{"compound": "rhombohedral Fe2Co2Ge", "space_group": "R-3m", "method": "hybrid DFT (HSE06)", "remark": "doubtful: it includes the strain energy of another functional's geometry", "enthalpy of formation [eV atom⁻¹]": -0.25}